Computed values

| formula | symmetry | method | remark | energy of formation [eV per atom] |
|---|---|---|---|---|
| Ta<sub>6</sub>TiC<sub>7</sub> | #166 | r²SCAN | - | -0.80 |
| Sc<sub>4</sub>SbTeS<sub>2</sub> | #10 | r²SCAN-L | - | -1.56 |
| LaAu<sub>2</sub>In | #194 | HSE | doubtful: it includes the strain energy of another functional's geometry | -0.75 |
| Ag3GaAl2 | Pmmn | PET-OMAD-S (machine-learned potential) | - | -0.08 |